Simulation summary

* In5Ga3PAs7 in Pmm2, Zn substituting for Ga (next to 3 As and 1 P), 1 in 6: r2SCAN+SOC (remark: doubtful: it includes the strain energy of another functional's geometry) substitution energy 0.7 eV
* Sc2InN3 in C2/c: PBEsol atomic volume 12 Å³ per atom
* D019 titanium trialuminide: r²SCAN density of states within about 0.4 eV of the Fermi energy 0.505 states/eV per atom
* GaReSi(110) slab in P4/nmm, 4.5 Å thick film: WC vacuum work function 4.5 eV
* Al2Ga3NP4 in Cm: SevenNet-0 (machine-learned potential) atomic volume 19 Å³ per atom
* CaCu4Sb2 in P4_2/mnm: HSE06 theoretical energy gap 0.0 eV
* C2SiZr3 in P6_3/mmc, O_i×, 36-atom cell, μi = μi(pure element): PBEsol energy of formation -3.1 eV
* NiPt in P2/m: PBEsol cell parameter a 6.426 Å, b lattice parameter 2.684 Å, cell length c 8.967 Å
* C6Cr23 in Fm-3m, substitutional vanadium on the Cr site (12-fold site), 1 of 23 replaced: r2SCAN+rVV10 density of states within about 0.4 eV of the Fermi energy 0.778 states/eV per atom
* Cr3Hf in C2/m, Ti_Hf (16-fold site), 1 of 9 replaced: mBEEF density of states within about 0.4 eV of the Fermi energy 0.795 states/eV per atom
* S7Ta2TeW2 in P1, V_W× (6-fold site), 24-atom cell, μi = μi(pure element): r2SCAN+D3(BJ) (remark: doubtful: the cell, or its vacuum, may be too small for this result) energy of formation 4.8 eV
* GdLa2O3(10-10) slab in P-3m1, 6.1 Å thick film: PBEsol mean NN distance 2.296 Å, z_max − z_min of the slab's atomic positions 5.023 Å, shortest interatomic contact 2.162 Å